First-principles data

| formula | symmetry | system | method | remark | result |
|---|---|---|---|---|---|
| AgNbTaS₄ | - | 2D sheet | DFT-PBEsol | - | DOS near EF (about ±0.4 eV) 0.406 states/eV per atom |
| NbIr4Al5 | P4/mmm | - | DFT-PBEsol | without LO-TO splitting | maximum zone-center phonon frequency (no LO-TO splitting) 445 cm-1 |
| tetragonal CuCa₃N₂O | P4/mmm | (110) face, 12.3 Å thin film | DFT (r2SCAN) | - | DOS near EF (about ±0.2 eV) 0.597 states/eV per atom |
| cubic SnCoFeTi | F4̄3m | (110) face, 4.2 Å thin film | DFT (r2SCAN) | doubtful | magnetization M 0.65 μB/atom |
| spinel VMg₂O₄ | - | gold replacing magnesium (Au_Mg), site fraction 1/8 | DFT (r2SCAN) | - | DOS near EF (about ±0.4 eV) 0.204 states/eV per atom; spin polarisation near the Fermi level 99.89 %; total spin magnetic moment of the cell 3 μ_B; largest on-site spin moment 0.660 μ_B |
| orthorhombic NaCs₃Te₄ | Immm | - | HISS+SOC | - | me* 0.27 mₑ |
| imiterite (HgAg₂S₂) | - | (010) face, 7.9 Å thin film | hybrid DFT (HSE06) | - | CBM depth below vacuum 4.20 eV |
| orthorhombic Al₃Cu₂Ba | Cmcm | neutral vacancy on the barium sublattice (VBa), simulation box of 24 atoms | rev-vdW-DF2 | - | DOS near EF (about ±0.4 eV) 0.333 states/eV per atom |
| InAl2Ga3Se5S | Cm | - | r2SCAN+D3(BJ) | - | mass density 4.476 g/cc; nearest-neighbor distance averaged over all atoms 2.416 angstrom; a-axis lattice constant 16.35 angstrom; unit-cell edge length b 3.766 angstrom; unit cell dimension c 11.90 angstrom; conventional unit cell angle β 125.4 degrees |
| RhSn4 | C2/m | neutral Rh-on-Sn antisite, 30-atom cell, Rh-rich | LAK | doubtful: it includes the strain energy of another functional's geometry | formation energy E_f -0.69 eV |
| tetragonal AlMg₂NaS₄ | I4̄2m | - | DFT (LDA) | doubtful: it includes the strain energy of another functional's geometry | E_f -1.39 eV/atom |
| monoclinic CuAsO₂ | C2 | - | PBEsol+D3(BJ) | doubtful: it includes the strain energy of another functional's geometry | E_f -0.76 eV/atom |
| rhombohedral NiCo₃As₃S₅ | R3 | zinc replacing cobalt (ZnCo), site fraction 1/6 | SevenNet-0 (machine-learned potential) | - | ΔE_sub 0.86 eV |
| triclinic AlGaInAsSb₂ | P1 | - | DFT-PBEsol | - | median energy of optical excitations 3.065 eV; enthalpy of mixing ΔH_mix from the Cm end members Ga₂AlAsSb₂ and In₂AlAsSb₂ -4.802 meV atom⁻¹ |
| monoclinic Sn₂TeSeO₁₀ | C2 | - | MACE-MPA-0 (machine-learned potential) | - | compression modulus 47 GPa |
| TaMn4Rh | F-43m | V substituting for Mn, 1 in 16 | HISS | doubtful: the cell isn't fully relaxed | DOS near EF (about ±0.4 eV) 0.396 states/eV per atom |